one V atom on free-standing monolayer 1T-PtSe2 with two Se vacancies, one in each face and as close as they can be | HSE06+rVV10 on r²SCAN+rVV10 geometries (remark: not checked against measurements; may not be converged; a trap on the path costs more to leave; leaving the opening costs more) | ΔE‡ for passage through the sheet, relative to the landing site 0.53 eV
β-Si3N4(0001) with 6.0 NH2 and 6.0 NH per nm², reaction N-SiH(NMe2)2* + H → N-SiH(NMe2)(NMeCH2)* + H2 (hydrogen abstraction by a radical; following N-H* + SiH(NMe2)3 → N-SiH(NMe2)2* + HNMe2; the grafted Si is bonded to one NH of the surface), 1.50 nm² cell | HSE06-D3(BJ)//r²SCAN+rVV10 (remark: not checked against measurements) | energy barrier measured from the adsorbed state 0.01 eV | energy of the transition state above the separated reactants 0.06 eV | Eb,rev referenced to the adsorbed products 0.55 eV | maximum uphill energy along the full pathway through desorption, from any state to any later one 0.06 eV